According to DFT-PBEsol, the (010) surface of CdCrTe2 (R3m) (8.9 Å film) has a net spin moment of 0.96 μB per atom.
According to DFT (LDA), a (110)-oriented film of cobalt metal (thickness ≈ 9 Å, Pd substituted for the outermost Co) has a net spin moment of 1.28 μB per atom.